Calculated properties

formula & space group & case & method & remark & result \\
\hline
SrPt4B & P6/mmm & neutral Pt vacancy (6-fold site), 36-atom cell, from the pure elements & HSE06 hybrid DFT & doubtful: it includes the strain energy of another functional's geometry & defect formation energy 0.91 eV \\
tetragonal VSiSb & P4/nmm, #129 & (100) slab, 8.8 Å film & r2SCAN+rVV10 & - & work function 4.45 eV \\
monoclinic rubidium silver chloride Rb$_{2}$AgCl$_{7}$ & C2/m, #12 & neutral Va$_{\mathrm{Rb}}$, 40-atom cell, from the pure elements & r2SCAN+rVV10 & - & defect formation energy 5.91 eV \\
tetragonal Sr-Pt-Al compound SrPtAl$_{6}$ & P4/mmm, #123 & Cu$_{\mathrm{Pt}}$, 1 in 4 & r2SCAN+SOC & - & substitution energy 2.47 eV \\
cadmium germanium phosphide chalcopyrite & - & Fe$_{\mathrm{Cd}}$, 1 in 8 & DFT (PBEsol) & - & substitution energy 0.94 eV \\
Sr2Pd4Ge3Si & P-4m2 & neutral Ge vacancy (5-fold site), 30-atom cell & r2SCAN meta-GGA & - & density of states within about 0.4 eV of the Fermi level 0.423 states/eV per atom \\
trigonal ZrNb$_{3}$CN$_{3}$ & P3m1, #156 & neutral C$_{\mathrm{N}}$ (site 1 of 3), 32-atom cell & TM & - & density of states within about 0.4 eV of the Fermi level 0.388 states/eV per atom \\
orthorhombic scandium hafnium palladium germanide Sc$_{2}$HfPd$_{3}$Ge$_{3}$ & Amm2, #38 & (110) slab, 3.7 Å film & r2SCAN meta-GGA & - & surface energy 1.76 J/m2 \\
orthorhombic cesium sodium platinum arsenide CsNaPtAs$_{2}$ & Cmcm, #63 & (100) slab, 13.6 Å film & HSE06 hybrid DFT & - & theoretical band gap 1.21 eV \\
MgZrPdAg & F-43m & neutral Mg-on-Zr antisite, 32-atom cell, from the pure elements & PET-OMat-S (machine-learned potential) & - & defect formation energy -0.08 eV \\
cubic ThSe (thorium monoselenide) & Pm$\bar{3}$m, #221 & (110) slab, 15.3 Å film & DFT (PBEsol) & - & density of states within about 0.2 eV of the Fermi level 1.037 states/eV per atom \\
monoclinic rubidium iron oxide Rb$_{3}$FeO$_{3}$ & C2/m, #12 & In$_{\mathrm{Fe}}$, 1 in 4 & MS0 & - & net spin moment of the cell 5 μB; largest spin moment on one atom 3.931 μB \\
tetragonal Sr-Ag-In compound SrAg$_{5}$In & I$\bar{4}$m2, #119 & (100) slab, 3.6 Å film & HSEsol & - & work function 4.32 eV \\
Sc4InGaN6 & Pm & O substituting for N (next to 1 In and 5 Sc), 1 in 12 & AM05 & - & theoretical widest gap near the Fermi level 0.905 eV; theoretical gap between filled and empty levels 0.000 eV \\
Ti3NbC2N2 & R3m & (11-20) surface, 6.1 Å film & r2SCAN+rVV10 & doubtful: it includes the strain energy of another functional's geometry & surface energy 3.47 J/m2 \\
tetragonal Nb-Pd-Al compound NbPd$_{14}$Al & P4/mmm, #123 & neutral Va$_{\mathrm{Pd}}$ (site 4 of 5), 32-atom cell & SOGGA & - & density of states within about 0.4 eV of the Fermi level 0.984 states/eV per atom \\
tetragonal Sr-Au-Zn compound SrAuZn$_{3}$ & I4mm, #107 & (100) slab, 6.4 Å film & HISS & doubtful & density of states within about 0.2 eV of the Fermi level 0.418 states/eV per atom \\
rock-salt plutonium monobismuthide & - & (110) slab, 11.1 Å film & DFT-LDA & not the ground state; doubtful: it includes the strain energy of another functional's geometry & surface energy 1.14 J/m2 \\
GeI2 & P63mc & Ga substituting for Ge, 1 in 8 & MGGAC & - & net spin moment of the cell 1.01 μB; largest spin moment on one atom 0.363 μB \\
triclinic CuMg2O6Te & #1 & neutral O vacancy defect (Vac_O) (site 1 of 6), 30-atom cell, from the pure elements & r2SCAN meta-GGA & - & defect formation energy 2.96 eV \\
MgHgZnS3 & P3m1 & neutral Zn vacancy (site 2 of 2), 48-atom cell, from the pure elements & SevenNet-0 (machine-learned potential) & - & defect formation energy 3.07 eV \\
CaMgSb & I4/mmm & (100) surface, 8.8 Å film & MS-PBEl & - & density of states within about 0.2 eV of the Fermi level 0.316 states/eV per atom \\
cubic Ti-Rh compound TiRh$_{3}$ & Pm$\bar{3}$m, #221 & - & OFR2 & - & density of states within about 0.4 eV of the Fermi level 0.883 states/eV per atom \\
rhombohedral cadmium mercury oxide Cd$_{2}$HgO$_{3}$ & R$\bar{3}$m, #166 & - & DFT (PBEsol) & - & lattice constant a 3.410 Å; lattice constant c 26.69 Å; density 8.775 g/cm³; mean distance to the nearest neighbour 2.142 Å; mean distance from Cd to its 6 nearest neighbours 2.327 Å \\